Simulation summary

* TaZrN(100) (P4/nmm), 4.6 Å thick: DFT-PBEsol γ$_{surf}$ 2.30 J/m2
* CaO, (001) film, about 14 Å thick: hybrid DFT (HSE06) conduction band minimum below the vacuum level 1.08 eV
* tetragonal scheelite BiVO$_4$ (I4$_1$/a), chlorine dopant on an oxygen site, 12.5% Cl-doped: PBE0 (remark: doubtful) calculated widest DOS gap near the Fermi level E$_F$ 3.654 eV
* BaSrTi$_2$O$_6$ (I4mm): DFT-PBEsol unit-cell edge length a 5.557 Å, c-axis length 7.954 Å
* β-Y2Si2O7 (C2/m): DFT-PBEsol calculated bandgap 4.83 eV
* Ba$_3$TaTi$_2$O$_9$ (P4/mmm), neutral oxygen vacancy (site 4 of 4), relative to the pure elements, supercell of 30 atoms: DFT-PBEsol (remark: doubtful: it includes the strain energy of another functional's geometry) defect formation energy 5.96 eV
* HfWO5 (Pmma): DFT-PBEsol formation enthalpy -2.65 eV/atom
* Sr2CoMnO5 (P4/mmm): hybrid DFT (HSE06) calculated bandgap 0.00 eV